Calculated properties

Formula & System & Method & Remark & Result \\
\hline
amorphous In-Ga-Zn oxide (In:Ga:Zn = 1:4:1) & O atom (bonded to 1 In and 2 Ga; 2.94 Å from the defect) at an O vacancy holding one H (charge +1; as H on metal; the missing O was bonded to 3 Ga; nearest metals Ga at 1.8 Å, Ga at 2.0 Å, Ga at 2.1 Å, Ga at 2.8 Å and Ga at 3.4 Å) & HSE06 on r2SCAN geometries & such values missed their lab check; a learned potential made the glass & ¹⁷O QCC (C_Q) 6.03 MHz \\
a-In–Ga–Zn–O with cation ratio In:Ga:Zn = 10:1:1 & O atom (bonded to 3 In at 2.04 to 2.06 Å), sample 4, generated by quenching, no defect introduced & HSE06 on r2SCAN geometries & such values missed their lab check; a learned potential made the glass & ¹⁷O QCC (C_Q) 4.20 MHz \\
a-InGaZnO$_4$ at a low density of 5.24 g/cm³ & O atom (bonded to 2 Ga and 1 Zn; 3.62 Å from the defect) at an O vacancy holding one H (charge +1; as H on metal; the missing O was bonded to 1 Ga and 2 Zn; nearest metals Ga at 1.9 Å, Zn at 2.1 Å, Zn at 2.2 Å, Zn at 3.0 Å and Ga at 3.0 Å) & DFT-r2SCAN & such values missed their lab check; a learned potential made the glass; includes a lasting rearrangement of the glass & ¹⁷O QCC (C_Q) -4.14 MHz; asymmetry η$_Q$ of the quadrupole coupling tensor 0.87 \\
amorphous In-Ga-O with In:Ga = 1:1 & O atom (bonded to 2 In and 1 Ga; 2.85 Å from the defect) at an O vacancy (charge 0; the missing O was bonded to 1 In and 2 Ga; nearest metals Ga at 1.4 Å, Ga at 1.6 Å, In at 2.6 Å, In at 3.8 Å and In at 3.9 Å) & HSE06 on r2SCAN geometries & such values missed their lab check; a learned potential made the glass & ¹⁷O QCC (C_Q) 4.47 MHz \\